Simulation summary

With rev-vdW-DF2, we obtain for a (100)-oriented Ta$_9$Nb$_2$ surface (C2/m, #12) (slab thickness = 7.7 Å) a WF of 4.16 eV. With MS-B86bl, we obtain for the (100) surface of SrScAs (P4/nmm) (19.1 Å film) a WF of 3.06 eV. Calculations on a (11$\bar{2}$0)-oriented BaPdAgZn surface (R3m, #160) (slab thickness = 11.2 Å) with HSE06 yield a WF of 2.97 eV. With HSE06, we obtain for a (100)-oriented ScZr$_2$In$_3$ surface (Cmmm, #65) (slab thickness = 6.6 Å) a WF of 3.84 eV. Calculations on a (010)-oriented Sr$_5$AgO$_6$ surface (C2/m, #12) (slab thickness = 15.8 Å) with PBEsol yield a WF of 2.00 eV. Calculations on the (11-20) surface of IrCo2AgAl4 (R-3m) (8.4 Å film) with PBEsol yield a WF of 4.90 eV. With HSE06, we obtain for the (110) surface of Ti2Pd2GaBi (I-42d) (6.5 Å film) (remark: doubtful: the run may have ended in a false, metastable or unconverged electronic or spin state) a WF of 4.08 eV. With vdW-DF-C09, we obtain for a (100)-oriented LaNi$_2$GeN surface (Cmcm, #63) (slab thickness = 5.5 Å) a WF of 3.68 eV. Calculations on a (100)-oriented LaPt$_2$Ge surface (Pnma, #62) (slab thickness = 3.8 Å) with r2SCAN+SOC yield a WF of 3.62 eV. Calculations on a (010)-oriented Rh$_2$CoCu$_2$Al$_5$ surface (Amm2, #38) (slab thickness = 4.2 Å) with EV93 yield a WF of 4.26 eV. With MS-PBEl, we obtain for a neutral S vacancy (site 6 of 7) in a sheet of Nb2Mo3S7Se3 (30-atom cell) (remark: doubtful) a WF of 5.90 eV. Calculations on a (010) surface slab of Sc$_6$Zn$_5$Sn (≈7-Å-thick layer, film plane {110} in the underlying cubic frame, outermost Sc exchanged for Zr) with PBEsol yield a WF of 3.92 eV. Calculations on a (110) surface slab of SrCa$_2$Al (roughly 8 angstroms thick, using the ordered phase's crystallographic axes, outermost calcium atoms replaced by yttrium) with HSE06 yield a WF of 3.17 eV. Calculations on a (110) surface slab of MgAuIn (approximately 9 Å thick) with vdW-DF3-opt1 yield a WF of 4.27 eV. Calculations on a (11-20) film of YNi2Ga (about 12 Å thick (on the ordered crystal's own axes), with In for the outermost Ga) with r2SCAN yield a WF of 4.32 eV. Calculations on a (001)-oriented Zr$_8$CN$_2$ surface (C2/m, #12) (slab thickness = 4.9 Å) with SOGGA yield a WF of 3.83 eV. Calculations on a (100)-oriented CoAgCu surface (C2/m, #12) (slab thickness = 11.9 Å) with r2SCAN yield a WF of 4.07 eV. Calculations on a (100)-oriented V$_3$Co$_7$ surface (C2/m, #12) (slab thickness = 18.6 Å) with r2SCAN+rVV10 (remark: doubtful: the cells may be in different spin or electronic states, so their differences needn't come from the stated change) yield a WF of 4.09 eV. With HSE06, we obtain for a (10$\bar{1}$0) surface slab of Sc$_3$Ga (approximately 11 Å thick) a WF of 3.26 eV. With PBEsol, we obtain for a (010)-oriented CoPdAu$_2$Sn$_4$ surface (C2/m, #12) (slab thickness = 8.3 Å) a WF of 4.55 eV. Calculations on a (001)-oriented Sc$_3$Zn$_4$Al$_2$ surface (C2/m, #12) (slab thickness = 7.3 Å) with r2SCAN yield a WF of 3.91 eV. Calculations on a (010)-oriented BaAg$_5$Ga$_2$ surface (Immm, #71) (slab thickness = 3.8 Å) with HSE06 yield a WF of 3.71 eV. Calculations on a (10$\bar{1}$0)-oriented ScTi$_3$In$_3$ surface (P6$_3$/m, #176) (slab thickness = 14.2 Å) with r2SCAN yield a WF of 3.68 eV. Calculations on a (110)-oriented W$_6$Ag surface (C2/m, #12) (slab thickness = 8.1 Å) with r2SCAN+rVV10 yield a WF of 4.12 eV. Calculations on the (100) surface of MgCoZn12 (C2/m) (10.4 Å film) with HISS yield a WF of 4.16 eV. With HSE06, we obtain for a (001)-oriented YScIr surface (Pnma, #62) (slab thickness = 12.8 Å) a WF of 2.95 eV. Calculations on a (101) surface slab of Ti$_2$Pd (t ≈ 12 Å, outermost Ti atoms replaced with Hf) with HISS yield a WF of 3.25 eV. Calculations on a (110)-oriented LaRhGe surface (I4$_1$md, #109) (slab thickness = 6.1 Å) with r2SCAN yield a WF of 2.37 eV. With r2SCAN, we obtain for a (100)-oriented Cu$_2$GeSeTe$_2$ surface (Imm2, #44) (slab thickness = 8.5 Å) a WF of 5.09 eV. Calculations on a (11$\bar{2}$0)-oriented C40 vanadium disilicide surface (slab thickness = 9.8 Å) with rMS-RPBEl yield a WF of 4.17 eV. Measurements on VSi2 (P6222) find a work function of 3.2 eV (298 K). With HSE12s, we obtain for a (10$\bar{1}$0)-oriented NbMnAs surface (P$\bar{6}$2m, #189) (slab thickness = 11.1 Å) (remark: not the ground state; doubtful) a WF of 3.87 eV. Calculations on a (11$\bar{2}$0)-oriented BaLaPd$_2$Sb$_2$ surface (P$\bar{3}$m1, #164) (slab thickness = 4.6 Å) with WC yield a WF of 3.91 eV.